Computed values

* Cu2Co(CN)3 (space group Cmc21): r²SCAN density 3.78 g/cm³, signed distance to the hull of all other phases (positive above) 425 meV/atom, cohesive energy 5.10 eV per atom
* K2Tl4Cu3Cl10 (space group Pmm2): r²SCAN density 4.91 g/cm³, signed distance to the hull of all other phases (positive above) 30 meV/atom, cohesive energy 3.02 eV per atom, electronic DOS g(EF) 0.27 per eV per atom
* HfV2H (space group P63/mmc): GGA-PBE density 8.93 g/cm³, signed distance to the hull of all other phases (positive above) 75 meV/atom, cohesive energy 4.98 eV per atom, electronic DOS g(EF) 1.36 per eV per atom
* potassium antimony hexafluoride (space group R-3m): r²SCAN density 3.69 g/cm³, signed distance to the hull of all other phases (positive above) 5 meV/atom [experimental value: KSbF6 (cubic, Ia-3): density 3.457 g/cm³]